Calculated properties

Task: estimate the r2SCAN+rVV10 result for a C atom (in C9H21O3Ti; bonded to 3 H and C; one of 6 alike) of the adsorbed product of the step O-H* + Ti(OiPr)4 → O-Ti(OiPr)3* + iPrOH on hydroxylated β-Ga2O3(010), with 5.8 terminal OH and 5.8 bridging OH per nm² (coverage 0.73 per nm²) (remark: the product may have lower forms).
Answer: d(C–H) 1.09 angstrom, length of the C–C bond 1.52 angstrom and vertical distance above the highest heavy atom of the adsorbate-free surface 1.6 angstrom

Task: estimate the r2SCAN+rVV10 result for a C atom (bonded to 3 H and C; one of 8 alike) of intact adsorbed Ti(OiPr)4 on bare Pnma-NiSi(010) (shortest cell edge along b) (at a coverage of 0.44/nm²) (remark: the thin slab distorts; the surface is metastable, as it has a lower form; partly dissociated, with a bond stretched by over 18%).
Answer: d(C–H) 1.09 angstrom, length of the C–C bond 1.51 angstrom and vertical distance above the highest heavy atom of the adsorbate-free surface 3.4 angstrom

Q: What does r2SCAN+rVV10 give for a C atom (in C7H11HfN; bonded to H, 2 C and Hf; one of 5 alike) of the adsorbed product of the step O-H* + O-Hf(C5H5)(NMe2)2* → (O)2Hf(C5H5)(NMe2)* + HNMe2 (earlier: HfCp(NMe2)3 binds at O-H and loses NMe2 as HNMe2) on hydroxylated (0001) surface of hexagonal La2O3 with 10.0 OH groups per nm² (at a coverage of 0.83/nm²) (remark: one of several forms of this termination; the surface is metastable, as it has a lower form; the product may have lower forms)?
A: The d(C–H) is 1.08 angstrom, the length of the C–C bond is 1.41 angstrom, the d(C–Hf) is 2.61 angstrom and the vertical distance above the highest heavy atom of the adsorbate-free surface is 3.7 angstrom.

Q: What does r2SCAN+rVV10 give for a C atom (in C12H33N4Zr; bonded to 3 H and C; C-C 1.51 Å) of reacted Zr(NEtMe)4 (turned into C12H33N4Zr (with H from the slab, on O)) on β-Si3N4 (0001) facet functionalized with OH at 6.0/nm² and NH at 6.0/nm² (at a coverage of 0.67/nm²) (remark: the surface is metastable, as it has a lower form; other products may be lower)?
A: The d(C–H) is 1.09 angstrom and the vertical distance above the highest heavy atom of the adsorbate-free surface is 3.9 angstrom.

Task: estimate the r2SCAN+rVV10 result for a C atom (bonded to 3 H and N; one of 8 alike) of intact adsorbed Ti(NMe2)4 on clean GaN(10-10) slab (at a coverage of 1.01/nm²) (remark: partly dissociated, with a bond stretched by over 18%).
Answer: d(C–H) 1.10 angstrom, d(C–N) 1.47 angstrom and vertical distance above the highest heavy atom of the adsorbate-free surface 2.3 angstrom

Task: estimate the r2SCAN+rVV10 result for a C atom (in C9H17N2Zr; bonded to 3 H and N; one of 4 alike) of the adsorbed product of the step O-H* + ZrCp(NMe2)3 → O-Zr(C5H5)(NMe2)2* + HNMe2 on OH-terminated m-HfO2(-111) (terminal OH: 2.3 nm⁻², bridging OH: 2.3 nm⁻²) (at a coverage of 0.76/nm²) (remark: the product may have lower forms).
Answer: d(C–H) 1.09 angstrom, d(C–N) 1.48 angstrom and vertical distance above the highest heavy atom of the adsorbate-free surface 1.2 angstrom

Q: What does r2SCAN+rVV10 give for a C atom (bonded to H and 2 C, and to Mo of the surface; C-C 1.46 to 1.47 Å, C-surface Mo 2.45 Å) of intact adsorbed (benzene)(1,3-cyclohexadiene)ruthenium on bare Mo(110) surface (at a coverage of 0.89/nm²) (remark: partly dissociated, with a bond stretched by over 18%)?
A: The d(C–H) is 1.09 angstrom and the vertical distance above the highest heavy atom of the adsorbate-free surface is 2.1 angstrom.

Task: estimate the r2SCAN+rVV10 result for a C atom (in C2H5; bonded to 3 H and C) of reacted GaEt3 (split into C4H10Ga (on Ge) and C2H5 (on Si)) on pristine Si0.5Ge0.5(100) with buckled dimers in a p(2×2) arrangement (at a coverage of 0.82/nm²) (remark: one random arrangement of the alloy; other products may be lower).
Answer: d(C–H) 1.09 angstrom, length of the C–C bond 1.53 angstrom and vertical distance above the highest heavy atom of the adsorbate-free surface 1.5 angstrom